hcp Ge (P6_3/mmc) | PBEsol | electronic DOS in a window of about ±0.2 eV centered on the Fermi energy: 0.421 states/eV per atom
InLiO (P4/mmm), -1.6% biaxial strain in the (110) plane | PBE | electronic DOS in a window of about ±0.2 eV centered on the Fermi energy: 0.141 states/eV per atom
indium tungsten oxide (InWO3) (Pm-3m), -0.75% uniaxial strain along [001] | PBEsol (remark: doubtful) | electronic DOS in a window of about ±0.2 eV centered on the Fermi energy: 0.240 states/eV per atom
perovskite AlCTi3 | AM05+SOC | electronic DOS in a window of about ±0.2 eV centered on the Fermi energy: 0.582 states/eV per atom
Mg-Mn compound MgMn (Pm-3m) | AM05 (remark: not the ground state) | electronic DOS in a window of about ±0.2 eV centered on the Fermi energy: 0.814 states/eV per atom | mean Fermi speed: 3.723 10⁵ m/s | spin polarisation in the vicinity of the Fermi level: -42.54 % | largest local magnetic moment (spin contribution): 3.360 μB
FePtNi2 (Pmma), +1.5% biaxial strain in the (100) plane | LAK | electronic DOS in a window of about ±0.2 eV centered on the Fermi energy: 0.491 states/eV per atom | spin polarisation in the vicinity of the Fermi level: -55.69 % | largest local magnetic moment (spin contribution): 3.389 μB
Sr2NbRuO6 (I4/m) | r2SCAN | electronic DOS in a window of about ±0.2 eV centered on the Fermi energy: 0.297 states/eV per atom | spin polarisation in the vicinity of the Fermi level: -99.79 % | largest local magnetic moment (spin contribution): 0.804 μB
hafnium nitride (HfN) (Fm-3m), on the lattice of NbN | PBEsol | electronic DOS in a window of about ±0.2 eV centered on the Fermi energy: 0.275 states/eV per atom | mean Fermi speed: 11.75 10⁵ m/s
FeSe (P4/nmm) | LDA (remark: doubtful) | electronic DOS in a window of about ±0.2 eV centered on the Fermi energy: 0.745 states/eV per atom | mean Fermi speed: 2.536 10⁵ m/s
delta-NV | PBEsol | electronic DOS in a window of about ±0.2 eV centered on the Fermi energy: 0.835 states/eV per atom
In3STe2 (I4/mmm), at 3 GPa | LDA | electronic DOS in a window of about ±0.2 eV centered on the Fermi energy: 0.418 states/eV per atom
zirconium molybdenum nitride (ZrMoN2) (P-6m2), +1% biaxial strain in the (10-10) plane | PBE | electronic DOS in a window of about ±0.2 eV centered on the Fermi energy: 0.385 states/eV per atom
IrNiGeSi (Pmn21) | LDA | electronic DOS in a window of about ±0.2 eV centered on the Fermi energy: 0.191 states/eV per atom
titanium sulfide (TiS2) (P-3m1) | LDA | electronic DOS in a window of about ±0.2 eV centered on the Fermi energy: 0.206 states/eV per atom | mean Fermi speed: 3.565 10⁵ m/s
S2Se2TaW (P-6m2), at 2 GPa | PBE+D3(BJ) | electronic DOS in a window of about ±0.2 eV centered on the Fermi energy: 0.465 states/eV per atom
Ni-Cu-Al compound Ni3Cu3Al2 (R-3m), on the lattice of Ni3Cu3Sn2 | LDA | electronic DOS in a window of about ±0.2 eV centered on the Fermi energy: 0.567 states/eV per atom